{"compound": "Ir(111) (clean surface)", "system": "surface Ir atom (bonded to 9 Ir, and to C and Co of the adsorbate; 0.2 Å above the adsorbate-free surface's top heavy atom; one of 2 alike) beside the adsorbed product of the step CoCp(CO)2 → Co(C5H5)(CO)* + CO*, adsorbed at a surface density of 0.98 × 10¹⁴ per cm²", "method": "PBEsol ΔSCF on r2SCAN+rVV10 geometries", "remark": "its lab check passed, but had no case like this; the product may have lower forms", "Ir 4f7/2 binding energy (referenced to the Fermi level, calibrated to one measured line) [eV]": 60.44, "XPS chemical shift of Ir 4f7/2 from the substrate component [eV]": -0.37}